Calculated properties

Compound; Case; Theory; Remark; Result
bare tungsten(110); "Mo(CO)6 adsorbed on a full inhibitor layer of N,N-dimethylaniline (bound by PhNMe2 → C8H10N* + ½ H2; 2.0 per nm²), less one molecule per cell,, 1.48 nm² cell"; r2SCAN+rVV10; the adsorbed molecule has taken so much charge that it has all but reacted; "minimum interatomic distance between C of the adsorbed molecule and W of the substrate surface 2.07 Å; height of the precursor Mo atom above the topmost heavy atom of the undisturbed layer -0.8 Å; Bader net charge of the adsorbate -3.79 e"
Ni segregated to the Σ11 (113)[1-10] symmetric tilt GB in face-centred cubic Cu; substituting for Cu, 4.72 solute atoms per nm²; r2SCAN + Landauer transport; "this method missed its lab check on pure metals' clean boundaries; the solute hardly binds there; the solute's site lies off the boundary plane; may not be converged"; "solute-induced increase in specific grain boundary resistance 0.067 fΩ m²; resistance-area product 0.132 fΩ m²; electron reflection coefficient R (mean) 13.0 %; ballistic Landauer conductance per unit area 0.9865 ×10¹⁵ S/m²"